Computed values

[DFT-r2SCAN] Pt-Al compound Pt8Al (space group No. 139): volume per atom = 15 Å³ per atom
[r2SCAN+rVV10] (CH4)8(CS2) (space group P1): magnetic moment per atom = 0.0 μB/atom